DFT results

LDA run on rhombohedral TaLi2SbO6 [R3] finished: lowest zone-center optical phonon frequency (negative if imaginary) = 174.6 1/cm
PBE+D3(BJ) run on hexagonal Al4B4N4As3P [P-6m2], +4.5% biaxial strain in (0001), no Poisson relaxation finished: lowest zone-center optical phonon frequency (negative if imaginary) = 43.43 1/cm
PET-OMat-S (machine-learned potential) run on orthorhombic NiCoIrSi6 [Imm2] finished: lowest zone-center optical phonon frequency (negative if imaginary) = 104.5 1/cm
PBEsol run on cubic Ge5C3 [P-43m], +2% [001] uniaxial strain finished: lowest zone-center optical phonon frequency (negative if imaginary) = 138.5 1/cm
PBEsol run on FeNi2 [I4/mmm] finished: lowest zone-center optical phonon frequency (negative if imaginary) = 184.6 1/cm
GFN1-xTB (tight binding) run on hexagonal WS2 [P63/mmc], +2% [11-20] uniaxial strain finished: lowest zone-center optical phonon frequency (negative if imaginary) = 21.93 1/cm
PBE run on InBN2 [P-4m2], +1% uniaxial strain along [110] finished: lowest zone-center optical phonon frequency (negative if imaginary) = 238.2 1/cm
PET-OMat-S (machine-learned potential) run on Cd3GaN [Pm-3m] finished: lowest zone-center optical phonon frequency (negative if imaginary) = -27.03 1/cm